First-principles data

When IrWO6 [R-3] is calculated with r2SCAN+U, the E(trial's own order) − E(lowest order found, collinear or not) is 0.0 meV per magnetic atom, the energy lowering due to spin noncollinearity with the structure frozen is 0.0 meV per magnetic atom, the energy lowering from the most stable collinear to a non-collinear spin structure is 0.0 meV per magnetic atom, the E(lowest coplanar or collinear) − E(noncoplanar) is 0.0 meV per magnetic atom, the energy of the FM state above the lowest magnetic order (collinear or noncollinear) is 82 meV per magnetic atom and the magnetisation with non-collinear order allowed is 0.00 T.

We ran r2SCAN+U on CuFeO2 [P3m1] and found that its E(trial's own order) − E(lowest order found, collinear or not) is 10.5 meV per magnetic atom, its energy lowering due to spin noncollinearity with the structure frozen is 12.6 meV per magnetic atom, its ∠(S_i, S_j) for the closest spins that are neither parallel nor antiparallel is 120 deg, its energy lowering from the most stable collinear to a non-collinear spin structure is 10.5 meV per magnetic atom, its E(lowest coplanar or collinear) − E(noncoplanar) is 0.0 meV per magnetic atom and its energy of the FM state above the lowest magnetic order (collinear or noncollinear) is 126 meV per magnetic atom.

We ran r2SCAN+U on Fe6InRh5O18 [P-31m] and found that its E(trial's own order) − E(lowest order found, collinear or not) is 19.1 meV per magnetic atom, its energy lowering due to spin noncollinearity with the structure frozen is 21.6 meV per magnetic atom, its ∠(S_i, S_j) for the closest spins that are neither parallel nor antiparallel is 120 deg, its energy lowering from the most stable collinear to a non-collinear spin structure is 19.1 meV per magnetic atom, its E(lowest coplanar or collinear) − E(noncoplanar) is 0.0 meV per magnetic atom and its energy of the FM state above the lowest magnetic order (collinear or noncollinear) is 267 meV per magnetic atom.

When MnOs2O6 [P-31m] is calculated with r2SCAN+U, the E(trial's own order) − E(lowest order found, collinear or not) is 11.0 meV per magnetic atom, the energy lowering due to spin noncollinearity with the structure frozen is 8.9 meV per magnetic atom, the ∠(S_i, S_j) for the closest spins that are neither parallel nor antiparallel is 95 deg, the energy lowering from the most stable collinear to a non-collinear spin structure is 11.0 meV per magnetic atom, the E(lowest coplanar or collinear) − E(noncoplanar) is 0.0 meV per magnetic atom and the energy of the FM state above the lowest magnetic order (collinear or noncollinear) is 214 meV per magnetic atom.